DFT results

- aqueous cleavage of the In-O bond of [In(OH)3-OSi(OH)3]⁻ (a cluster model of a silicate of In) by acid hydrolysis with H3O⁺, hydrolytic pathway, 1 M etchant, 3 added explicit waters: ωB97M-V/SMD//B3LYP-D4 (remark: this method missed its lab check; the metal has fewer neighbors than in many solids, so may react far more easily than its film; the metal may hold too few waters; ωB97M-V's barriers on metals are below measured ones; forms with a further bridge, which can be much lower, were left out) activation free energy at 25 °C (largest rise from the reactants or any earlier minimum) 38.9 kJ mol⁻¹, log10 of the Eyring rate constant per bond (s⁻¹) at 25 °C and 1 M etchant 6.0
- aqueous SiH3-H + F⁻ reaction (Si–H scission), 3 additional explicit H₂O, etchant at 1 mol L⁻¹, associative reaction path: PBE0-D3(BJ)/SMD//B3LYP-D4 (remark: this method missed its lab check) activation free energy at 25 °C (largest rise from the reactants or any earlier minimum) 100.2 kJ mol⁻¹, log10 of the Eyring rate constant per bond (s⁻¹) at 25 °C and 1 M etchant -4.8